{"formula": "acetic acid adsorbed on amorphous SiO2 with 2.1 OSiMe3 and 2.1 OH per nm²", "case": "adsorbed as the whole molecule, 0.69 per square nanometre", "xc": "r2SCAN+rVV10", "remark": "one small patch, and a learned potential made the glass; the surface is metastable, as it has a lower form; at best metastable, as a reacted form is lower in r2SCAN+rVV10", "distortion energy of the surface on adsorption [eV]": 0.21, "molecular deformation energy on adsorption [eV]": 0.03, "adsorbate-slab interaction energy, excluding deformation energies [eV]": -1.02, "E_ads,nl (nonlocal dispersion part of the adsorption energy) [eV]": -0.30}